double perovskite Ba2CaReO6 (100) in I4/m, 11.8 Å film by r2SCAN → work function 2.64 eV
rhombohedral BaSrF2 (11-20) in R-3m, 8.8 Å film by r2SCAN → γ_surf 0.40 J/m²
tetragonal Ti11PbAu4 in I41/amd, far pair by HSE06 → DOS within ~0.4 eV of EF 0.659 states/eV per atom
hexagonal Ta2Nb2VN5 in P-6m2, N(i)⁰, 40-atom cell by r2SCAN → displacement d_max of the most displaced host atom 0.576 Å
CdHgTe2, Zn(Hg) in a sheet, 1 in 8 by HSE06 → electron affinity χ 3.57 eV
Sc2CoP in Amm2 by PBEsol → Debye temperature from elastic wave velocities 482.0 K
orthorhombic Pd2Se3 (010) in Pbcn, 6.5 Å film by PBEsol → γ_surf 0.65 J/m²
K2Sr2Ge2O7 in P-3 by r2SCAN → density 3.622 g/cm^3, mean nearest-neighbor separation 1.983 Å, cell length a 5.812 Å, c-axis lattice parameter 8.005 Å, average distance between Sr and its 3 nearest neighbours 2.340 Å